r²SCAN+rVV10 gives As3 Mg6 P1 in P42/nmc a lattice thermal conductivity along the a axis at 300 K from the Boltzmann transport equation with r2SCAN of 3.47 W/(m·K), a phonon thermal conductivity along b at 300 K from r²SCAN Boltzmann transport calculations of 3.47 W/(m·K), a lattice thermal conductivity κL in the c direction at 300 K from the phonon BTE with the r2SCAN functional of 3.65 W/(m·K), a phonon MFP at 50% of cumulative κL at 300 K from the Boltzmann transport equation with r2SCAN of 70.4 nm, a directionally averaged lattice thermal conductivity κl at 300 K for a monoisotopic composition (Peierls–Boltzmann equation, r2SCAN) of 3.55 W/(m·K) and a proportion of heat-carrying phonon scattering due to four-phonon interactions in an r2SCAN BTE calculation at 300 K of 5.0 %. r²SCAN+rVV10 gives Cs1 In1 Te2 in I4/mcm an E_form of -0.92 eV atom⁻¹. r2SCAN predicts that B6 Co20 Ta3 in Fm-3m has a volumetric mass density of 10.21 g/cm³, an energy relative to competing phases of 33 meV/atom, a cohesive energy of 5.59 eV atom⁻¹ and a total density of states (TDOS) at EF of 0.65 per eV per atom. r²SCAN+D4 predicts that Ge1 I2 Y2 in R-3m has a G of 15 GPa and a modulus of elasticity in tension of 38 GPa. r2SCAN gives F1 Lu3 O4 in C2/m an E_form of -3.91 eV atom⁻¹. r²SCAN+rVV10 gives In2 O3 Rb2 in R32 a volume per atom of 20.1 Å³/atom. r2SCAN predicts that Fe1 Na1 O6 Se2 in P-3m1 has a volumetric mass density of 3.48 g/cm³, an energy relative to competing phases of 51 meV/atom and a cohesive energy of 4.01 eV atom⁻¹. HSE06 gives S1 Se2 in C2 a theoretical smallest valence-to-conduction band separation at the same k-point of 2.49 eV. r²SCAN+rVV10 gives the (10-14) surface of O3-NaCoO2 in R-3m (no spin) a surface formation energy of 1.34 J/m2. r2SCAN gives a (011) slab of Ca1 Gd1 O7 Ta1 Ti1 in Imma a surface formation energy of 1.33 J/m2. HSE06 predicts that Cu3Hg2Ga3Ge4Te16 in P-4 has a volume per atom of 31.6 Å³/atom. HSE06 predicts that Cs1 S3 Sc1 Zn1 in Pnma has a theoretical smallest valence-to-conduction band separation at the same k-point of 3.25 eV. r²SCAN+rVV10 gives Ag4 Cu1 I5 in I-4 a total magnetic moment per atom of 0.00 μB/atom. r²SCAN+rVV10 predicts that Cd1 Mg1 P2 Zn1 in P3m1 has a bulk elastic modulus of 71 GPa. Boltzmann transport with scattering in proportion to the density of states (r²SCAN's bands fitted to HSE06's, with spin-orbit coupling) predicts that Lu3Au3Sb4 in I-43d (temperature: 300, bands: hse06, doping: 19) has a S (ne = 10¹⁹ cm⁻³, T = 300 K, τ⁻¹ ∝ DOS) of -201 uV/K and a Seebeck coefficient at 300 K and a hole concentration of 10¹⁹ cm⁻³ (scattering rate proportional to the DOS) of 337 uV/K. r2SCAN predicts that In1 Ni3 Sn2 in P6/mmm has an electron-phonon resistivity at 300 K along the direction of highest conductivity of 3.90 μΩ cm, an electrical resistivity anisotropy ratio (max/min) of 4.87, a ρph(77 K) from Ziman's formula with r2SCAN of 1.29 μΩ cm, a phonon-limited (1/ρ)(dρ/dT) at T = 300 K from r2SCAN of 0.361 % per K, a Drude momentum relaxation time at T = 300 K calculated with r²SCAN of 28.8 fs and a plasma energy ħω_p (r2SCAN) of 4.52 eV.